Computed values

We ran PBEsol on volume diffusion of Cl in BCC Mo (remark: the same calculation in r2SCAN missed its lab check) and found that its energy of substitutional Cl relative to the lowest-energy Cl configuration there is 0.00 eV and its energy penalty for Cl as an interstitial or interstitialcy relative to its most stable state there is 3.10 eV.